## the gas-phase dissociative ionization e⁻ + InMe2Ph → InMePh + CH3⁺ + 2 e⁻
B2GP-PLYP-D3(BJ)//ωB97X-D3(BJ) results
remark: not checked against measurements
thermochemical onset at 0 K: 12.45 eV

## gas-phase dissociative ionization e⁻ + BH(NMe2) → B(NMe2) + H⁺ + 2 e⁻
CCSD(T)//ωB97X-D3(BJ) results
remark: not checked against measurements
thermochemical onset at 0 K: 16.51 eV

## gas-phase DEA reaction SbCl$_2$Br + e⁻ → SbClBr⁻ + Cl
ωB97M-V//ωB97X-D3(BJ) results
remark: not checked against measurements; a ground state's spin is unsure
thermochemical onset at 0 K: 1.42 eV

## gas-phase dissociative ionization e⁻ + ZnCl(NMe2) → ZnCl + NMe2⁺ + 2 e⁻
r2SCAN-D4//ωB97X-D3(BJ) results
remark: not checked against measurements; a ground state's spin is unsure; the ion is taken intact, though it has a lower isomer
thermochemical onset at 0 K: 11.22 eV